DFT results

When one impact of a neutral 15 eV Ar atom on bare Si0.5Ge0.5(100), with buckled dimers (p(2×2)) (incident along the normal, aimed at a point 0.1 Å from the highest Si atom, on a line that passes 0.10 Å from Si 0.9 Å below the top and 1.97 Å from Ge 3.1 Å below the top, slab at 0 K, at the moment of the greatest force on the projectile) is calculated with r2SCAN (remark: not checked against measurements; one trajectory, not a mean), the potential energy change ΔE_pot from the resting slab and far-off projectile is 8.00 eV.
When one impact of a neutral 50 eV Ar atom on (2×1) O overlayer of 0.5 ML coverage on Mo(110), O in threefold hollows (incident at 30° from the normal, on a line that passes 0.18 Å from Mo at the top and 1.82 Å from O 1.1 Å above the top, slab at 0 K, at the moment of the greatest force on the projectile) is calculated with PBEsol on r²SCAN geometries (remark: not checked against measurements; one trajectory, not a mean), the potential energy change ΔE_pot from the resting slab and far-off projectile is 34.85 eV.
We ran r2SCAN on one impact of a neutral 25 eV H atom on rearranged form of amorphous Al2O3 with F (incident along the normal, aimed at a point 0.1 Å from the highest Al atom, on a line that passes 0.84 Å from F 1.3 Å above the top and 0.10 Å from Al at the top, slab at 0 K, at the moment of the greatest force on the projectile) (remark: not checked against measurements; one trajectory, not a mean; a learned potential made the glass) and found that its potential energy change ΔE_pot from the resting slab and far-off projectile is 21.27 eV.
We ran r2SCAN on one impact of a neutral 50 eV Ar atom on amorphous SiO2 bearing F, in a rearranged configuration (normal incidence, impact line 0.81 Å from a top F atom and 1.47 Å from a Si atom 1.3 Å below the top, slab at 0 K, at peak force on the projectile) (remark: not checked against measurements; one trajectory, not a mean; a learned potential made the glass) and found that its potential energy change ΔE_pot from the resting slab and far-off projectile is 13.89 eV.
We ran PBEsol on r²SCAN geometries on one impact of a neutral 25 eV Kr atom on Cl-terminated Si(100)-(2×1) (one Cl per dimer atom) (normal incidence, aim point 0.1 Å from the highest-lying Si, line–atom distances 0.75 Å (Cl, 1.9 Å above top) and 0.10 Å (Si, at top), 0 K slab, at the peak of the force on the projectile) (remark: not checked against measurements; one trajectory, not a mean) and found that its potential energy change ΔE_pot from the resting slab and far-off projectile is 7.20 eV.
When one impact of a neutral 5 eV O atom on NH2/NH-terminated amorphous Si3N4 after structural rearrangement (incident along the normal, aimed at a point 0.1 Å from the highest Si atom, on a line that passes 0.60 Å from H 0.7 Å above the top and 0.66 Å from N at the top, slab at 0 K, at the moment of the greatest force on the projectile) is calculated with r²SCAN+rVV10 on r²SCAN geometries (remark: not checked against measurements; one trajectory, not a mean; a learned potential made the glass), the potential energy change ΔE_pot from the resting slab and far-off projectile is 1.98 eV.
We ran r2SCAN on one impact of a neutral 15 eV Ar atom on clean GaN(10-10) (incident along the normal, aimed at a point 0.1 Å from the middle of the widest gap between the top atoms, on a line that passes 1.64 Å from N at the top and 1.73 Å from Ga 0.3 Å below the top, slab at 0 K, at the moment of the greatest force on the projectile) (remark: not checked against measurements; one trajectory, not a mean) and found that its potential energy change ΔE_pot from the resting slab and far-off projectile is 10.04 eV.
When one impact of a neutral 25 eV Ar atom on WSe2 monolayer (normal incidence, impact line 0.51 Å from a top Se atom and 1.48 Å from a W atom 1.7 Å below the top, slab at 0 K, at peak force on the projectile) is calculated with PBEsol on r²SCAN geometries (remark: not checked against measurements; one trajectory, not a mean), the potential energy change ΔE_pot from the resting slab and far-off projectile is 15.14 eV.
We ran PBEsol on r²SCAN geometries on one impact of a neutral 25 eV Xe atom on bare TiN(100) (incident along the normal, aimed at a point 0.1 Å from the highest Ti atom, on a line that passes 0.10 Å from Ti 0.2 Å below the top and 0.10 Å from N 2.2 Å below the top, slab at 0 K, at the moment of the greatest force on the projectile) (remark: not checked against measurements; one trajectory, not a mean) and found that its potential energy change ΔE_pot from the resting slab and far-off projectile is 9.07 eV.
We ran r²SCAN+rVV10 on r²SCAN geometries on one impact of a neutral 25 eV F atom on pristine (-111) facet of m-HfO2 (at normal incidence, lateral offsets 0.80 Å from O (1.2 Å down from the top) and 1.59 Å from Hf (1.2 Å down from the top), surface at 0 K, at F_max on the projectile) (remark: not checked against measurements; one trajectory, not a mean) and found that its potential energy change ΔE_pot from the resting slab and far-off projectile is 9.33 eV.